Simulation summary

amorphous InGaZnO4 generated with a cooling rate of 3 K/ps, O atom (bonded to 1 In, 1 Ga and 1 Zn; 3.20 Å from the defect) at interstitial H (charge -1; as H on metal; nearest metals In at 1.7 Å, Zn at 2.5 Å, Ga at 2.7 Å, Ga at 2.7 Å and Ga at 3.6 Å) | LAK on r2SCAN geometries (remark: such values missed their lab check; a learned potential made the glass; usually not the lowest form at this charge; includes a lasting rearrangement of the glass) | ¹⁷O quadrupole coupling constant (C_Q): 2.94 MHz